Simulation summary

At the r2SCAN meta-GGA level, a (111̄)-oriented surface of monoclinic CaAs₂O₆ (C2/c, #15) shows an E_surf of 0.60 J m⁻². According to r2SCAN meta-GGA, a (112)-oriented surface of triclinic Bi₈In₃IrTa₃SbO₂₈ (P1, #1) has an E_surf of 0.85 J m⁻². At the GGA-PBEsol level, a (202̄1)-oriented surface of hexagonal Zr₂Co₃Ga (P6₃/mmc, #194) (spin-paired calculation) shows an E_surf of 2.38 J m⁻². At the r²SCAN+rVV10 level, a (010)-oriented surface of orthorhombic Tl₃NbS₄ (Fdd2, #43) shows an E_surf of 0.27 J m⁻². According to r2SCAN meta-GGA, the (100) surface of HfSnO4 (Pmma) has an E_surf of 1.23 J m⁻². At the r2SCAN meta-GGA level, a (201)-oriented surface of tetragonal Rb₃W₂Si₂N₈ (P4̄m2, #115) shows an E_surf of 1.06 J m⁻². According to r²SCAN+rVV10, the (201) surface of Tl2CuVSe4 (C2) has an E_surf of 0.33 J m⁻². At the r²SCAN+rVV10 level, a (110)-oriented surface of cubic IrAsTe (P2₁3, #198) shows an E_surf of 1.75 J m⁻².